Formula	Symmetry	System	Method	Result
MgTaAl2	P4/mmm	(001) surface	DFT-r2SCAN	surface energy per unit area 0.96 J/m²
NiFe4Te4	Pmm2	-	DFT-r2SCAN	atomic volume 21.7 Å³/atom
YZrAl	I4/mmm	-	DFT-r2SCAN	net magnetization 0.19 μB/atom
Li7BiSe2	Ibam	-	r2SCANh	formation enthalpy -1.10 eV/atom